Calculated properties

formula  case  method  remark  segregation energy from the fifth atomic layer to the second atomic layer (negative if favourable) [eV]
H-covered 4H-SiC(11-20)  neutral B atom on Si's site, 1.07 nm² cell  r2SCAN+rVV10  this method missed its lab check; includes a rearrangement of the surface; may include the trapping of the dopant's carrier  -0.16